According to r²SCAN, an O atom (bonded to 3 In and 1 Zn; 3.12 Å from the defect) at an O vacancy (charge +2; the missing O was bonded to 1 In and 3 Zn; nearest metals Zn at 2.1 Å, Zn at 2.1 Å, In at 2.5 Å, Zn at 2.8 Å and In at 3.3 Å) in a-InZnO (In:Zn = 1:3) (remark: not checked against measurements; a learned potential made the glass; without the cell's charged background, about 0.2 eV higher per unit of positive charge; with the core hole its sign may differ) has an initial-state O 1s binding-energy shift (relative to its element's mean in the defect-free film) of 0.42 eV and an initial-state O 1s binding-energy shift (relative to the same atom without the defect) of 0.13 eV.
At the r²SCAN level, an O atom (bonded to 2 Ga; 3.34 Å from the defect) at interstitial H (charge +1; as a hydroxyl; nearest metals Ga at 2.3 Å, Zn at 2.4 Å, Zn at 2.8 Å, Ga at 3.0 Å and Ga at 3.3 Å) in a-GaZnO (Ga:Zn = 5:1) (remark: not checked against measurements; a learned potential made the glass; without the cell's charged background, about 0.2 eV higher per unit of positive charge; with the core hole its sign may differ) shows an initial-state O 1s binding-energy shift (relative to its element's mean in the defect-free film) of -0.46 eV and an initial-state O 1s binding-energy shift (relative to the same atom without the defect) of 0.15 eV.
According to r²SCAN, an O atom (bonded to 4 Zn; 2.86 Å from the defect) at an O vacancy holding one H (charge -1; as H on metal; the missing O was bonded to 2 In and 2 Zn; nearest metals Zn at 1.8 Å, In at 2.3 Å, In at 2.4 Å, Zn at 2.7 Å and Zn at 3.6 Å) in a-InZnO (In:Zn = 1:5) (remark: not checked against measurements; a learned potential made the glass; it may ionize in a larger cell; metals trap two of the electrons, and in HSE06 such forms are almost never as stable as charge +1; without the cell's charged background, about 0.2 eV higher per unit of positive charge; with the core hole its sign may differ) has an initial-state O 1s binding-energy shift (relative to its element's mean in the defect-free film) of 0.36 eV and an initial-state O 1s binding-energy shift (relative to the same atom without the defect) of 0.04 eV.
According to r²SCAN, an O atom (neighbours Ga at 1.86 Å (which has 4 O), Ga at 1.94 Å (5 O), Zn at 2.05 Å (5 O), In at 2.36 Å (6 O); 2.26 Å from the defect) at an O vacancy (charge +2; the missing O was bonded to 1 In, 2 Ga and 1 Zn; nearest metals In at 2.3 Å, Ga at 2.3 Å, Ga at 2.4 Å, Zn at 2.9 Å and Ga at 3.0 Å) in amorphous In-Ga-Zn-O (In:Ga:Zn = 3:2:1) (remark: not checked against measurements; a learned potential made the glass; without the cell's charged background, about 0.2 eV higher per unit of positive charge; with the core hole its sign may differ) has an initial-state O 1s binding-energy shift (relative to its element's mean in the defect-free film) of 0.51 eV and an initial-state O 1s binding-energy shift (relative to the same atom without the defect) of 0.43 eV.
According to r²SCAN, an O atom (bonded to 1 In, 1 Ga and 1 Zn; to 1 In, 1 Ga and 2 Zn without the defect; 2.39 Å from the defect) at an O vacancy holding one H (charge +1; as H on metal; the missing O was bonded to 2 In and 2 Zn; nearest metals Zn at 1.9 Å, Zn at 2.0 Å, In at 2.2 Å, In at 2.4 Å and Ga at 3.3 Å) in amorphous In-Ga-Zn oxide (In:Ga:Zn = 5:1:3) (remark: not checked against measurements; a learned potential made the glass; without the cell's charged background, about 0.2 eV higher per unit of positive charge; with the core hole its sign may differ) has an initial-state O 1s binding-energy shift (relative to its element's mean in the defect-free film) of 0.18 eV and an initial-state O 1s binding-energy shift (relative to the same atom without the defect) of -0.44 eV.
According to r²SCAN, an O atom (bonded to 1 In and 2 Ga; 3.87 Å from the defect) at interstitial H (charge -1; as a hydroxyl; nearest metals Ga at 2.5 Å, Ga at 2.6 Å, In at 2.8 Å, In at 3.0 Å and In at 3.1 Å) in a-InGaO (In:Ga = 1:2) (remark: not checked against measurements; a learned potential made the glass; metals trap two of the electrons, and in HSE06 such forms are almost never as stable as charge +1; includes a lasting rearrangement of the glass; without the cell's charged background, about 0.2 eV higher per unit of positive charge; with the core hole its sign may differ) has an initial-state O 1s binding-energy shift (relative to its element's mean in the defect-free film) of 0.30 eV and an initial-state O 1s binding-energy shift (relative to the same atom without the defect) of 0.08 eV.
According to r²SCAN, an O atom (bonded to 2 In and 2 Zn; 2.88 Å from the defect) at interstitial H (charge -1; as a hydroxyl; nearest metals Zn at 2.4 Å, Zn at 2.5 Å, Zn at 2.5 Å, Zn at 2.6 Å and In at 3.0 Å) in a-InZnO (In:Zn = 2:1) (remark: not checked against measurements; a learned potential made the glass; it may ionize in a larger cell; metals trap two of the electrons, and in HSE06 such forms are almost never as stable as charge +1; without the cell's charged background, about 0.2 eV higher per unit of positive charge; with the core hole its sign may differ) has an initial-state O 1s binding-energy shift (relative to its element's mean in the defect-free film) of -0.30 eV and an initial-state O 1s binding-energy shift (relative to the same atom without the defect) of -0.25 eV.
According to r²SCAN, an O atom (bonded to 1 Ga and 3 Zn; 3.37 Å from the defect) at interstitial H (charge -1; as a hydroxyl; nearest metals Zn at 2.4 Å, Ga at 2.4 Å, Zn at 2.5 Å, Zn at 2.6 Å and Ga at 2.6 Å) in amorphous In-Ga-Zn-O (In:Ga:Zn = 1:3:6) (remark: not checked against measurements; a learned potential made the glass; metals trap two of the electrons, and in HSE06 such forms are almost never as stable as charge +1; includes a lasting rearrangement of the glass; without the cell's charged background, about 0.2 eV higher per unit of positive charge; with the core hole its sign may differ) has an initial-state O 1s binding-energy shift (relative to its element's mean in the defect-free film) of 0.16 eV and an initial-state O 1s binding-energy shift (relative to the same atom without the defect) of -0.58 eV.
According to r²SCAN, an O atom (bonded to 2 In and 2 Ga; 2.85 Å from the defect) at an O vacancy (charge 0; the missing O was bonded to 1 In and 2 Ga; nearest metals Ga at 1.6 Å, Ga at 1.6 Å, In at 2.3 Å, Ga at 3.5 Å and Ga at 3.8 Å) in amorphous In-Ga-Zn-O (In:Ga:Zn = 2:3:1) (remark: not checked against measurements; a learned potential made the glass; with the core hole its sign may differ) has an initial-state O 1s binding-energy shift (relative to its element's mean in the defect-free film) of -0.13 eV and an initial-state O 1s binding-energy shift (relative to the same atom without the defect) of 0.01 eV.
At the r²SCAN level, an O atom (bonded to 1 In and 2 Ga; 2.92 Å from the defect) at interstitial H (charge +1; as a hydroxyl; nearest metals In at 2.5 Å, In at 2.7 Å, In at 2.9 Å, In at 3.2 Å and In at 3.3 Å) in a-InGaO (In:Ga = 3:1) (remark: not checked against measurements; a learned potential made the glass; without the cell's charged background, about 0.2 eV higher per unit of positive charge; with the core hole its sign may differ) shows an initial-state O 1s binding-energy shift (relative to its element's mean in the defect-free film) of 0.54 eV and an initial-state O 1s binding-energy shift (relative to the same atom without the defect) of -0.06 eV.
According to r²SCAN, an O atom (bonded to 1 Ga and 2 Zn; 3.01 Å from the defect) at an O vacancy with one H 4.1 Å away (charge -1; as H on metal; the missing O was bonded to 2 Ga and 1 Zn; the metals nearest to the vacant site are Zn at 1.3 Å, Ga at 1.4 Å, Ga at 2.5 Å, Ga at 3.3 Å and Ga at 3.7 Å) in a-GaZnO (Ga:Zn = 2:1) (remark: not checked against measurements; a learned potential made the glass; metals trap two of the electrons; includes a lasting rearrangement of the glass; without the cell's charged background, about 0.2 eV higher per unit of positive charge; with the core hole its sign may differ) has an initial-state O 1s binding-energy shift (relative to its element's mean in the defect-free film) of -0.80 eV and an initial-state O 1s binding-energy shift (relative to the same atom without the defect) of 0.08 eV.
According to r²SCAN, an O atom (bonded to 1 In and 2 Ga; 3.98 Å from the defect) at interstitial H (charge -1; as a hydroxyl; nearest metals Ga at 2.4 Å, Ga at 2.7 Å, In at 2.8 Å, In at 3.0 Å and Ga at 3.1 Å) in amorphous In-Ga-Zn-O (In:Ga:Zn = 1:4:1) (remark: not checked against measurements; a learned potential made the glass; metals trap two of the electrons, and in HSE06 such forms are almost never as stable as charge +1; without the cell's charged background, about 0.2 eV higher per unit of positive charge; with the core hole its sign may differ) has an initial-state O 1s binding-energy shift (relative to its element's mean in the defect-free film) of -0.36 eV and an initial-state O 1s binding-energy shift (relative to the same atom without the defect) of -0.50 eV.
At the r²SCAN level, an O atom (bonded to 4 In; 3.81 Å from the defect) at interstitial H (charge -1; as H on metal; nearest metals In at 1.8 Å, In at 2.8 Å, Zn at 2.9 Å, Ga at 3.2 Å and In at 3.2 Å) in amorphous In-Ga-Zn oxide (In:Ga:Zn = 10:1:1) (remark: not checked against measurements; a learned potential made the glass; usually not the lowest form at this charge; includes a lasting rearrangement of the glass; without the cell's charged background, about 0.2 eV higher per unit of positive charge; with the core hole its sign may differ) shows an initial-state O 1s binding-energy shift (relative to its element's mean in the defect-free film) of 0.20 eV and an initial-state O 1s binding-energy shift (relative to the same atom without the defect) of 0.25 eV.
At the r²SCAN level, an O atom (bonded to 2 In and 2 Zn; 3.19 Å from the defect) at interstitial H (charge -1; as a hydroxyl; nearest metals Zn at 2.5 Å, In at 2.8 Å, Zn at 2.9 Å, Zn at 3.1 Å and In at 3.1 Å) in a-InZnO (In:Zn = 1:2) (remark: not checked against measurements; a learned potential made the glass; it may ionize in a larger cell; metals trap two of the electrons, and in HSE06 such forms are almost never as stable as charge +1; without the cell's charged background, about 0.2 eV higher per unit of positive charge; with the core hole its sign may differ) shows an initial-state O 1s binding-energy shift (relative to its element's mean in the defect-free film) of 0.30 eV and an initial-state O 1s binding-energy shift (relative to the same atom without the defect) of 0.02 eV.
According to r²SCAN, an O atom (bonded to 1 In and 2 Ga; 3.39 Å from the defect) at interstitial H (charge -1; as a hydroxyl; nearest metals Ga at 2.3 Å, Zn at 2.5 Å, Zn at 3.0 Å, In at 3.2 Å and Zn at 3.4 Å) in amorphous In-Ga-Zn-O (In:Ga:Zn = 1:3:2) (remark: not checked against measurements; a learned potential made the glass; metals trap two of the electrons, and in HSE06 such forms are almost never as stable as charge +1; without the cell's charged background, about 0.2 eV higher per unit of positive charge; with the core hole its sign may differ) has an initial-state O 1s binding-energy shift (relative to its element's mean in the defect-free film) of -0.27 eV and an initial-state O 1s binding-energy shift (relative to the same atom without the defect) of -0.36 eV.
At the r²SCAN level, an O atom (bonded to 3 In; 3.57 Å from the defect) at an O vacancy holding two H (charge 0; as two H on metals; the missing O was bonded to 4 In; nearest metals In at 2.1 Å, In at 2.2 Å, In at 2.4 Å, In at 2.9 Å and In at 3.9 Å) in In₂O₃ in the amorphous state (remark: not checked against measurements; a learned potential made the glass; with the core hole its sign may differ) shows an initial-state O 1s binding-energy shift (relative to its element's mean in the defect-free film) of -0.05 eV and an initial-state O 1s binding-energy shift (relative to the same atom without the defect) of -0.09 eV.
According to r²SCAN, an O atom (of a hydroxyl; neighbours Zn at 2.02 Å (which has 4 O), In at 2.19 Å (5 O), In at 2.35 Å (6 O); H at 0.988 Å; 0.99 Å from the defect) at two interstitial H from a split H2 (charge 0; as one H on metal and a hydroxyl; the metals nearest to either H are In at 1.8 Å, Zn at 2.3 Å, In at 2.6 Å, In at 2.8 Å and In at 3.2 Å) in a-InZnO (In:Zn = 5:1) (remark: not checked against measurements; a learned potential made the glass; with the core hole its sign may differ) has an initial-state O 1s binding-energy shift (relative to its element's mean in the defect-free film) of 0.47 eV and an initial-state O 1s binding-energy shift (relative to the same atom without the defect) of 1.15 eV.
At the r²SCAN level, an O atom (bonded to 4 Zn; 3.38 Å from the defect) at an O vacancy holding one H (charge -1; as H on metal; the missing O was bonded to 4 Zn; nearest metals Zn at 1.8 Å, Zn at 1.8 Å, Zn at 2.0 Å, Zn at 2.2 Å and Ga at 3.1 Å) in a-GaZnO (Ga:Zn = 1:2) (remark: not checked against measurements; a learned potential made the glass; it may ionize in a larger cell; metals trap two of the electrons, and in HSE06 such forms are almost never as stable as charge +1; without the cell's charged background, about 0.2 eV higher per unit of positive charge; with the core hole its sign may differ) shows an initial-state O 1s binding-energy shift (relative to its element's mean in the defect-free film) of -0.31 eV and an initial-state O 1s binding-energy shift (relative to the same atom without the defect) of 0.07 eV.
According to r²SCAN, an O atom (bonded to 1 Ga and 2 Zn; 3.12 Å from the defect) at interstitial H (charge +1; as a hydroxyl; nearest metals Zn at 2.4 Å, Zn at 2.4 Å, Zn at 2.4 Å, Zn at 2.7 Å and Ga at 2.7 Å) in a-GaZnO (Ga:Zn = 1:1) (remark: not checked against measurements; a learned potential made the glass; without the cell's charged background, about 0.2 eV higher per unit of positive charge; with the core hole its sign may differ) has an initial-state O 1s binding-energy shift (relative to its element's mean in the defect-free film) of -0.12 eV and an initial-state O 1s binding-energy shift (relative to the same atom without the defect) of -0.11 eV.
According to r²SCAN, an O atom (bonded to 3 Ga; 2.48 Å from the defect) at an O vacancy holding one H (charge -1; as H on metal; the missing O was bonded to 3 Ga; nearest metals Ga at 2.0 Å, Ga at 2.0 Å, Ga at 2.6 Å, Ga at 2.7 Å and Ga at 3.0 Å) in Ga₂O₃ in the amorphous state (remark: not checked against measurements; a learned potential made the glass; metals trap two of the electrons; without the cell's charged background, about 0.2 eV higher per unit of positive charge; with the core hole its sign may differ) has an initial-state O 1s binding-energy shift (relative to its element's mean in the defect-free film) of 0.03 eV and an initial-state O 1s binding-energy shift (relative to the same atom without the defect) of -0.27 eV.
At the r²SCAN level, an O atom (bonded to 2 In, 1 Ga and 1 Zn; 3.27 Å from the defect) at interstitial H (charge -1; as a hydroxyl; nearest metals In at 2.5 Å, In at 2.5 Å, Zn at 2.9 Å, In at 2.9 Å and Zn at 3.0 Å) in amorphous In-Ga-Zn-O (In:Ga:Zn = 2:1:3) (remark: not checked against measurements; a learned potential made the glass; metals trap two of the electrons, and in HSE06 such forms are almost never as stable as charge +1; includes a lasting rearrangement of the glass; without the cell's charged background, about 0.2 eV higher per unit of positive charge; with the core hole its sign may differ) shows an initial-state O 1s binding-energy shift (relative to its element's mean in the defect-free film) of 0.04 eV and an initial-state O 1s binding-energy shift (relative to the same atom without the defect) of 0.05 eV.
According to r²SCAN, an O atom (bonded to 1 In and 2 Ga; 3.96 Å from the defect) at interstitial H (charge +1; as a hydroxyl; nearest metals Ga at 2.6 Å, In at 2.7 Å, In at 2.8 Å, In at 2.8 Å and Ga at 3.1 Å) in a-InGaO (In:Ga = 2:1) (remark: not checked against measurements; a learned potential made the glass; without the cell's charged background, about 0.2 eV higher per unit of positive charge; with the core hole its sign may differ) has an initial-state O 1s binding-energy shift (relative to its element's mean in the defect-free film) of -0.07 eV and an initial-state O 1s binding-energy shift (relative to the same atom without the defect) of 0.06 eV.
According to r²SCAN, an O atom (bonded to 2 In, 1 Ga and 1 Zn; 3.42 Å from the defect) at interstitial H (charge -1; as H on metal; nearest metals Zn at 1.6 Å, In at 1.9 Å, Ga at 3.4 Å, Zn at 3.5 Å and Zn at 3.5 Å) in amorphous In-Ga-Zn-O (In:Ga:Zn = 2:1:2) (remark: not checked against measurements; a learned potential made the glass; usually not the lowest form at this charge; without the cell's charged background, about 0.2 eV higher per unit of positive charge; with the core hole its sign may differ) has an initial-state O 1s binding-energy shift (relative to its element's mean in the defect-free film) of 0.37 eV and an initial-state O 1s binding-energy shift (relative to the same atom without the defect) of -0.31 eV.
At the r²SCAN level, an O atom (bonded to 1 In and 2 Ga; 3.22 Å from the defect) at an O vacancy with one H 2.1 Å away (charge -1; as H on metal; the missing O was bonded to 3 Ga; the metals nearest to the vacant site are Ga at 1.7 Å, In at 1.7 Å, Ga at 2.7 Å, Ga at 3.3 Å and Ga at 3.4 Å) in a-InGaO (In:Ga = 1:1) (remark: not checked against measurements; a learned potential made the glass; metals trap two of the electrons, and in HSE06 such forms are almost never as stable as charge +1; includes a lasting rearrangement of the glass; without the cell's charged background, about 0.2 eV higher per unit of positive charge; with the core hole its sign may differ) shows an initial-state O 1s binding-energy shift (relative to its element's mean in the defect-free film) of 0.10 eV and an initial-state O 1s binding-energy shift (relative to the same atom without the defect) of -0.05 eV.